Computed values

crystal, case, method, remark, result
an O vacancy with added F near the interface of amorphous Al2O3 on amorphous SiO2, 0.5 Å into the amorphous Al2O3 from interface 2, hybrid DFT (HSE06), one site in one model; this method missed its lab check, "one third of the trace of the 27Al hyperfine tensor A, atom with the most spin, charge state 0 371.7 MHz"
V_O near the interface of amorphous Al2O3 deposited on monolayer WSe2, "2.5 Å into the amorphous Al2O3 from interface 2, at a site bonded to 3 Al", HSE06+D3(BJ), one site in one model; this method missed its lab check, "one third of the trace of the 27Al hyperfine tensor A, atom with the most spin, charge state +1 549.5 MHz"
V_O near the a-HfO2/a-Al2O3 interface, "4.1 Å into the amorphous Al2O3 from interface 1, at a site bonded to 3 Al", hybrid DFT (HSE06), one site in one model; this method missed its lab check, "one third of the trace of the 27Al hyperfine tensor A, atom with the most spin, charge state +1 501.8 MHz"